Simulation summary

Task: estimate the PBEsol result for orthorhombic Au2SiSe3 (space group No. 36).
Answer: harmonic average of the effective mass of holes over crystal directions 0.718 m_0 and median optical transition energy E_med 4.224 eV

Q: What does PBEsol give for monoclinic Ca3WO6 (space group No. 14) ([100] axis strained uniaxially by -1.2%) (remark: doubtful)?
A: The harmonic average of the effective mass of holes over crystal directions is 4.027 m_0.

Q: What does r²SCAN+rVV10 give for CuFeBr2I2 (space group P1) (+2% biaxial strain in the (010) plane, other dimensions held) (remark: doubtful)?
A: The harmonic average of the effective mass of holes over crystal directions is 1.742 m_0.

Task: estimate the TASK result for Al2Te3 (space group Imm2).
Answer: harmonic average of the effective mass of holes over crystal directions 0.733 m_0

Q: What does HSE06+D3(BJ) give for C4H6N4O3S2 (space group P-1) (remark: doubtful)?
A: The harmonic average of the effective mass of holes over crystal directions is 6.921 m_0.

Q: What does GLLB-SC give for hexagonal LiAlO2 (space group No. 194) (pressure: 8 GPa)?
A: The harmonic average of the effective mass of holes over crystal directions is 1.446 m_0.

Q: What does LDA give for MgRh2S4 (space group Fd-3m)?
A: The harmonic average of the effective mass of holes over crystal directions is 1.484 m_0.

Q: What does r²SCAN+D3(BJ) give for triclinic C10H10Cl2HgN6O2 (space group No. 2) (remark: doubtful)?
A: The harmonic average of the effective mass of holes over crystal directions is 1.917 m_0.

Task: estimate the SCAN result for trigonal NaLi2AcP2 (space group No. 164).
Answer: harmonic average of the effective mass of holes over crystal directions 0.465 m_0 and median optical transition energy E_med 4.366 eV

Q: What does PBEsol give for pyrochlore Bi2Sn2O7 (space group Fd-3m) (+1% biaxial strain in the (110) plane) (remark: doubtful)?
A: The harmonic average of the effective mass of holes over crystal directions is 3.176 m_0.

Task: estimate the r²SCAN result for hexagonal KHF2 (space group No. 194) (lattice parameters set to TlHF2 values) (remark: doubtful).
Answer: harmonic average of the effective mass of holes over crystal directions 6.825 m_0

Task: estimate the PBEsol result for tetragonal BeCN2 (space group No. 122) ((001) plane strained biaxially by +0.75%).
Answer: harmonic average of the effective mass of holes over crystal directions 1.695 m_0, energy relative to the unstrained structure 0.266 meV/atom and average in-plane stress (σ_xx + σ_yy)/2 (tensile > 0) 0.835 GPa

Q: What does PBEsol give for trigonal MgCd2HgTe4 (space group No. 156)?
A: The harmonic average of the effective mass of holes over crystal directions is 0.122 m_0, the isotropic shear modulus μ (Hill approximation) is 12.90 GPa, the Young's modulus E in the Hill approximation is 34.95 GPa, the single-crystal elastic constant C11 is 58.80 GPa and the single-crystal elastic constant C12 is 34.05 GPa.

Task: estimate the rev-vdW-DF2 result for InB3N2As2 (space group Pmm2) (remark: doubtful: the gap is so narrow that the bands may be inverted).
Answer: harmonic average of the effective mass of holes over crystal directions 0.215 m_0

Q: What does TASK give for tetragonal CaAgTeF (space group No. 129) (uniaxial strain ∥ [001]: +1%, transverse dimensions constant) (remark: doubtful)?
A: The harmonic average of the effective mass of holes over crystal directions is 0.597 m_0.

Task: estimate the PBEsol result for monoclinic NaHg2InS4 (space group No. 8).
Answer: harmonic average of the effective mass of holes over crystal directions 0.253 m_0 and median optical transition energy E_med 4.026 eV

Task: estimate the LDA result for tetragonal LiAgIn2Se4 (space group No. 82).
Answer: harmonic average of the effective mass of holes over crystal directions 0.340 m_0

Task: estimate the MS2 result for monoclinic GeSi5 (space group No. 13) (ε_biax = +3% in the (001) plane, all other strains zero).
Answer: harmonic average of the effective mass of holes over crystal directions 0.230 m_0, energy relative to the unstrained structure 24.41 meV/atom and average in-plane stress (σ_xx + σ_yy)/2 (tensile > 0) 6.066 GPa

Q: What does PBEsol give for tetragonal Mg3Cd2ZnTe6 (space group No. 115)?
A: The harmonic average of the effective mass of holes over crystal directions is 0.294 m_0.

Q: What does PBEsol give for monoclinic Be2ZnCd5S8 (space group No. 5)?
A: The harmonic average of the effective mass of holes over crystal directions is 0.430 m_0.

Q: What does rSCAN give for monoclinic ZrPtS4 (space group No. 10) ([001] axis strained uniaxially by +0.5%) (remark: doubtful)?
A: The harmonic average of the effective mass of holes over crystal directions is 0.652 m_0.

Q: What does AM05 give for trigonal Cd5ZnS3Se3 (space group No. 156)?
A: The harmonic average of the effective mass of holes over crystal directions is 0.268 m_0.

Q: What does r²SCAN+D3(BJ) give for CdI2-type SiS2?
A: The harmonic average of the effective mass of holes over crystal directions is 0.497 m_0.

Task: estimate the r²SCAN result for Pb2SeS3 (space group Pmc21) (remark: doubtful: the gap is so narrow that the bands may be inverted).
Answer: harmonic average of the effective mass of holes over crystal directions 0.205 m_0

Task: estimate the r²SCAN result for monoclinic BaCaGeS4 (space group No. 11).
Answer: harmonic average of the effective mass of holes over crystal directions 0.791 m_0

Q: What does LDA give for MgK2SnS4 (space group P-42m) (remark: doubtful)?
A: The harmonic average of the effective mass of holes over crystal directions is 1.742 m_0.

Q: What does rev-vdW-DF2 give for beta-TeO2 (space group Pbca) (at 4 GPa)?
A: The harmonic average of the effective mass of holes over crystal directions is 0.754 m_0.

Q: What does r²SCAN give for monoclinic FeSbSe (space group No. 14) ((001) plane strained biaxially by +2.4%) (remark: doubtful)?
A: The harmonic average of the effective mass of holes over crystal directions is 1.060 m_0.

Task: estimate the r²SCAN result for rhombohedral Cd2Mg5S7 (space group No. 160).
Answer: harmonic average of the effective mass of holes over crystal directions 0.682 m_0

Q: What does PBEsol give for rhombohedral Be2BO3H (space group No. 167)?
A: The harmonic average of the effective mass of holes over crystal directions is 1.439 m_0.

Task: estimate the r²SCAN+D3(BJ) result for trigonal ZrMo2S8 (space group No. 164).
Answer: harmonic average of the effective mass of holes over crystal directions 0.716 m_0

Q: What does revTPSS give for monoclinic InScGe2O7 (space group No. 5)?
A: The harmonic average of the effective mass of holes over crystal directions is 1.509 m_0.